Simulation summary

AgFeAs (0 0 1) surface in P4/nmm, 12.2 Å film by DFT-PBE (remark: doubtful) -> average nearest-neighbor distance 2.483 Å, slab thickness d between the centres of the outermost atoms 10.05 Å, closest atom–atom distance 2.360 Å
CuPt-ordered GaP$_{0.5}$As$_{0.5}$ (11$\bar{2}$0) surface, 5.8 Å film by DFT (LDA) -> average nearest-neighbor distance 2.344 Å, slab thickness d between the centres of the outermost atoms 4.453 Å, closest atom–atom distance 2.302 Å
ReFe$_3$, (0001) film, about 10 Å thick ({0001} on the underlying hexagonal axes), with Ru for the outermost Fe by DFT-PBEsol (remark: doubtful) -> average nearest-neighbor distance 2.462 Å, vertical distance between the top and bottom atoms 8.248 Å, substituent–host nearest-neighbor distance in the film 2.522 Å
AgCrTe$_2$ (11$\bar{2}$0) surface in R3m, 6.2 Å film by DFT-PBE -> average nearest-neighbor distance 2.693 Å, slab thickness d between the centres of the outermost atoms 4.538 Å, closest atom–atom distance 2.656 Å
Pb$_5$SnO$_6$ in Pm, sheet, 1 layer by rVV10 -> average nearest-neighbor distance 2.301 Å, vertical distance between the top and bottom atoms 2.474 Å, unit-cell edge length a 4.177 Å, b lattice parameter 11.51 Å
AgNiCuAl in P4mm, (110) surface, 4.1 Å film by DFT-PBEsol -> average nearest-neighbor distance 2.459 Å, slab thickness d between the centres of the outermost atoms 2.491 Å, closest atom–atom distance 2.369 Å
rock-salt InN in Fm-3m, (001) surface, 4.7 Å film by DFT-PBEsol -> average nearest-neighbor distance 2.289 Å, slab thickness d between the centres of the outermost atoms 2.311 Å, closest atom–atom distance 2.289 Å
SrCa$_2$F$_6$, (110) film, about 10 Å thick ({111} on the underlying cubic axes), with Br for the outermost F by DFT-PBE -> average nearest-neighbor distance 2.518 Å, vertical distance between the top and bottom atoms 10.13 Å, substituent–host nearest-neighbor distance in the film 2.864 Å